First-principles data

Formula	Space group	System	Theory	Remark	Result
CdI2Sb2	R-3m	-	r2SCAN+D4	-	bulk modulus B0 17 GPa
SrIr2O6	C2/m	-	HSE06	-	computed direct gap Eg^dir 1.37 eV
AuCs9O(041) slab	Cmmm	-	r2SCAN	perhaps lowered by a distortion	surface energy per unit area 0.07 J/m²
W5O14	Cmmm	-	r2SCAN	-	transparency bandwidth above the lowest plasmon energy 1.20 eV; hyperbolic window width ΔE 0.25 eV; chroma √(a*² + b*²) 29; CIELAB L* 25; red–green coordinate a* 11; b* color value (+ yellow, − blue) -27
CoCuNi2Si4	R-3m	-	PBEsol	-	average volume per atom 12.2 A^3/atom
ScNb4C4H	I4/m	-	r2SCAN	-	net spin moment 0.00 μ_B/atom
RbRu2O6	Fd-3m	-	r2SCAN	-	average volume per atom 14.2 A^3/atom
BaSnSr	Pnma	-	r2SCAN	-	G 16 GPa; elastic modulus (E) 40 GPa
Ca6Ta7N14	P-1	-	r2SCAN	-	volumetric mass density 8.47 g cm⁻³; energy above the lowest-energy combination of other phases 12 meV per atom; energy of cohesion 6.43 eV/atom; density of states at the Fermi energy 0.24 per eV per atom
gallium monoxide	Cmc21	temperature: 300	Boltzmann equation in PET-MAD, on a structure that the potential relaxed and DFT didn't	-	relative coherence contribution to the lattice thermal conductivity at 300 K (BTE, machine-learned potential) 1.03 %; 4-phonon scattering normalised by total scattering for heat-transporting modes at 300 K (phonon Boltzmann equation, MLFF) 12.3 %; MFP below which phonons contribute 50% of κ_lat at 300 K (ML potential, BTE) 69.1 nm; lattice contribution to the a-axis thermal conductivity at 300 K (MLFF + BTE) 12.41 W/mK; κph,b (300 K, MLIP + BTE) 18.95 W/mK; lattice contribution to the c-axis thermal conductivity at 300 K from Boltzmann transport theory with a machine learning potential (MLP) 19.38 W/mK
MnSe2Zn	I-42d	-	r2SCAN	-	average volume per atom 23.8 A^3/atom
Ag4Sn	R-3m	-	r2SCAN+rVV10, from the Fermi surface	-	mean plasma frequency 8.13 eV